Simulation summary

Cu2SbS4 (space group P-3m1) by isotropic Eliashberg theory in PBEsol -> T$_c$ (isotropic Migdal–Eliashberg) 1.1 K
cubic CaPa$_2$N$_4$ (space group #227) by r²SCAN -> formation energy -1.76 eV atom⁻¹
trigonal LiSbPoO$_6$ (space group #149) by r²SCAN -> ε$_∞$ 3.96, lowest optic-mode frequency ω$_{opt}$,min 94 cm⁻¹, ω$_{max}$(Γ) with LO–TO splitting 661 cm⁻¹, vibrational frequency of lithium moving in phase with its own copies 181 cm⁻¹
monoclinic TlIF$_4$ (space group #12) by HSE06, of the electrons alone, at long wavelengths -> optical anisotropy Δn 0.186, refraction index 1.577
triclinic MoTe$_4$I (space group #2) by r²SCAN -> m$_e$* 0.41 m0
tetragonal RbBS$_6$ (space group #81) by r²SCAN -> mean atomic volume 28.2 Å3/atom
LiTl2IrCl6 (space group P-3m1, #164) by r2SCAN+rVV10 -> static relative permittivity 14.8
RbBr3 (space group P4/mmm) by r2SCAN+rVV10 -> mass per unit volume 2.89 g/cm^3, E$_{coh}$ 2.26 eV atom⁻¹
rhombohedral Sr$_2$Mg$_{11}$Cd$_6$ (space group #166) by r2SCAN, for the best-conducting or the mean polarisation -> first plasmon energy E$_p$ (best-conducting or mean polarisation) 9.74 eV
monoclinic TaSeS (space group #11) by r²SCAN -> mean atomic volume 22.0 Å3/atom
orthorhombic GaTeCl (space group #58) by r²SCAN -> high-frequency dielectric constant ε$_∞$ (r2SCAN) 5.59
hexagonal Mg$_4$Zn$_3$ (space group #191) by r²SCAN -> mean atomic volume 18.3 Å3/atom
LiTlTe (space group Pnma) by HSE -> calculated E$_{gap}$ 1.51 eV
K2HfF6 (space group Fm-3m) by HSE -> formation energy -3.50 eV atom⁻¹
Na2ZnSnS4 (space group I-4) by r²SCAN -> calculated minimum direct band gap 2.54 eV [expt.: band gap 3.1 eV (tetragonal)]
orthorhombic Nb$_2$SbO$_7$F (space group #65) by r2SCAN+rVV10 -> mass per unit volume 5.55 g/cm^3, formation energy with respect to competing phases -34 meV/atom, E$_{coh}$ 5.95 eV atom⁻¹